Formula  Symmetry  Functional  Result
cubic AlCl6Fr2Tl  Fm-3m, cubic  r2SCAN+rVV10  maximum chlorine nuclear quadrupole resonance (NQR) frequency 11.1 MHz
tetragonal Ag2Hf  I4/mmm, tetragonal  r2SCAN  abs. cross section per particle volume (small sphere in water, 400–700 nm) 16 μm²/μm³; abs. cross section per particle volume (small sphere in water, 700–1350 nm) 5.1 μm²/μm³
monoclinic BiO3Sr  C2/c, monoclinic  r2SCAN  bandgap (r2SCAN, SOC not included) 0.91 eV
Ba2MgCu3Sn4  P-4m2  r2SCAN  enthalpy of formation -0.4 eV per atom
monoclinic IrRh6V2  C2/m, monoclinic  r2SCAN  real part ε1 of the complex permittivity for 633 nm light -21; absorptive part ε2 of the complex permittivity for 633 nm light 49
hexagonal AgCaTl  P-6m2, hexagonal  r2SCAN  reflection dip wavelength λ_dip 640 nm; reflectance at the local minimum of the reflection spectrum 53 %
orthorhombic Br4H2Ra  Fdd2, orthorhombic  r2SCAN+rVV10  NN H–Br separation 1.54 angstrom; NN Ra–Br separation 3.31 angstrom
HfZrMn4  P63mc  r2SCAN  largest magnetic moment from the spin density integrated over an atomic sphere 3.30 Bohr magnetons; ΔE (lowest non-altermagnetic order minus lowest altermagnetic order) -175 meV per magnetic atom